With harmonic transition-state theory on rev-vdW-DF2, we obtain for the Mo(NH)F(ad) → Mo(HF)N(ad) step on the Mo/N termination of β-Mo2N(001) (remark: this method missed its lab check on barriers; the barrier may be far too high, as the path may not begin at the reactant's lowest pose) a log10 of the forward rate constant in s⁻¹ (200 °C) of -10.9, a log10 of the forward rate constant in s⁻¹ (300 °C) of -6.7, a log10 of the forward rate constant in s⁻¹ (400 °C) of -3.7 and a log10 of the backward rate constant in s⁻¹ (300 °C) of 9.6. Calculations on TiI4* + AlCl2* -> AlCl2I* + TiI3* on Al-terminated Al3Ti (110) with harmonic transition-state theory on optB88-vdW//rev-vdW-DF2 (remark: the same calculation in rev-vdW-DF2 missed its lab check on barriers) yield a log10 of the forward rate constant in s⁻¹ (200 °C, per site at unit coverages) of 9.8, a log10 of the forward rate constant in s⁻¹ (300 °C, per site at unit coverages) of 10.2, a log10 of the forward rate constant in s⁻¹ (400 °C, per site at unit coverages) of 10.5 and a log10 of the backward rate constant in s⁻¹ (300 °C, per site at unit coverages) of 8.9. With harmonic transition-state theory on r2SCAN+rVV10//rev-vdW-DF2, we obtain for the reaction CH3CCH* → CH3CC* + H* on Si-terminated C49-TiSi2(021) (axes a < c < b) (remark: the same calculation in rev-vdW-DF2 missed its lab check on barriers) a log10 of the forward rate constant in s⁻¹ (200 °C) of 8.6, a log10 of the forward rate constant in s⁻¹ (300 °C) of 9.4, a log10 of the forward rate constant in s⁻¹ (400 °C) of 10.0, a log10 of the backward rate constant in s⁻¹ (300 °C, per site at unit coverages) of 8.7 and a log10 of the reaction probability per collision from the gas (300 °C) of 0.0. With harmonic transition-state theory on optB88-vdW//rev-vdW-DF2, we obtain for the reaction CH3NC(CH3)N* → CH3CNCH3* + N* on Ru/Si-terminated CsCl-type RuSi(110) (remark: the same calculation in rev-vdW-DF2 missed its lab check on barriers) a log10 of the forward rate constant in s⁻¹ (200 °C) of 7.7, a log10 of the forward rate constant in s⁻¹ (300 °C) of 8.5, a log10 of the forward rate constant in s⁻¹ (400 °C) of 9.0 and a log10 of the backward rate constant in s⁻¹ (300 °C, per site at unit coverages) of 9.4. With harmonic transition-state theory on r2SCAN+rVV10//rev-vdW-DF2, we obtain for the reaction Ru(CH2CHCHCH2)(PhEt)* → Ru(CH2CHCHCH)(PhEt)* + H* on Ru(0001) (PhEt: ethylbenzene) (remark: the same calculation in rev-vdW-DF2 missed its lab check on barriers) a log10 of the forward rate constant in s⁻¹ (200 °C) of 10.1, a log10 of the forward rate constant in s⁻¹ (300 °C) of 10.5, a log10 of the forward rate constant in s⁻¹ (400 °C) of 10.8, a log10 of the backward rate constant in s⁻¹ (300 °C, per site at unit coverages) of 2.1 and a log10 of the reaction probability per collision from the gas (300 °C) of 0.0. Calculations on the reaction tmeda* → CH3N(CH2)CH2CH2N(CH3)CH3* + H* on Al/Ni-terminated NiAl(110) (tmeda: tetramethylethylenediamine) with harmonic transition-state theory on rev-vdW-DF2 (remark: this method missed its lab check on barriers) yield a log10 of the forward rate constant in s⁻¹ (200 °C) of 0.7, a log10 of the forward rate constant in s⁻¹ (300 °C) of 2.9, a log10 of the forward rate constant in s⁻¹ (400 °C) of 4.4, a log10 of the backward rate constant in s⁻¹ (300 °C, per site at unit coverages) of 5.5 and a log10 of the reaction probability per collision from the gas (300 °C) of -4.1. With harmonic transition-state theory on RPBE//rev-vdW-DF2, we obtain for the reaction MoOBr3* → MoBr3* + O* on Si-terminated tetragonal MoSi2(112) (remark: the saddle has no imaginary mode on a rigid slab; the saddle is mainly another motion than the bond's breaking; further bonds break past the saddle) a log10 of the forward rate constant in s⁻¹ (200 °C) of 11.5, a log10 of the forward rate constant in s⁻¹ (300 °C) of 11.6, a log10 of the forward rate constant in s⁻¹ (400 °C) of 11.8 and a log10 of the backward rate constant in s⁻¹ (300 °C, per site at unit coverages) of 3.7. With harmonic transition-state theory on optB88-vdW//rev-vdW-DF2, we obtain for the reaction CHNH* → CH* + NH* on N-terminated ε-TaN(10-11) (remark: the same calculation in rev-vdW-DF2 missed its lab check on barriers) a log10 of the forward rate constant in s⁻¹ (200 °C) of -3.4, a log10 of the forward rate constant in s⁻¹ (300 °C) of -0.4, a log10 of the forward rate constant in s⁻¹ (400 °C) of 1.7 and a log10 of the backward rate constant in s⁻¹ (300 °C, per site at unit coverages) of -9.6. Calculations on CH3C(CH3)OH(a) → CH3C(CH2)OH(a) + H(a) on the Co(0001) facet with harmonic transition-state theory on RPBE//rev-vdW-DF2 yield a log10 of the forward rate constant in s⁻¹ (200 °C) of 8.4, a log10 of the forward rate constant in s⁻¹ (300 °C) of 9.2, a log10 of the forward rate constant in s⁻¹ (400 °C) of 9.7 and a log10 of the backward rate constant in s⁻¹ (300 °C, per site at unit coverages) of 5.3. With harmonic transition-state theory on r2SCAN+rVV10//rev-vdW-DF2, we obtain for the reaction CO* → C* + O* on Ni-terminated δ-Ni2Si(100) (axes b < a < c) (remark: the same calculation in rev-vdW-DF2 missed its lab check on barriers; the surface itself rearranges; a much lower path may exist) a log10 of the forward rate constant in s⁻¹ (200 °C) of -12.7, a log10 of the forward rate constant in s⁻¹ (300 °C) of -8.5, a log10 of the forward rate constant in s⁻¹ (400 °C) of -5.5, a log10 of the backward rate constant in s⁻¹ (300 °C, per site at unit coverages) of 2.4 and a log10 of the reaction probability per collision from the gas (300 °C) of -6.9. Calculations on the reaction Al(C2H5)* + H* → Al* + C2H6* on Al-terminated θ-CuAl2(001) with harmonic transition-state theory on rev-vdW-DF2 (remark: this method missed its lab check on barriers; a lower minimum lies just before the saddle) yield a log10 of the forward rate constant in s⁻¹ (200 °C, per site at unit coverages) of -1.7, a log10 of the forward rate constant in s⁻¹ (300 °C, per site at unit coverages) of 0.8 and a log10 of the forward rate constant in s⁻¹ (400 °C, per site at unit coverages) of 2.5. With harmonic transition-state theory on optB88-vdW//rev-vdW-DF2, we obtain for the dissociation of adsorbed CH3CH(CH3)NC(CH2)NCH(CH3)CH3 into adsorbed CH3CH(CH3)NCCH2 and CH3CH(CH3)N on the Si-terminated NiSi2(111) surface (remark: the same calculation in rev-vdW-DF2 missed its lab check on barriers) a log10 of the forward rate constant in s⁻¹ (200 °C) of 4.0, a log10 of the forward rate constant in s⁻¹ (300 °C) of 5.7, a log10 of the forward rate constant in s⁻¹ (400 °C) of 6.9 and a log10 of the backward rate constant in s⁻¹ (300 °C, per site at unit coverages) of 8.6.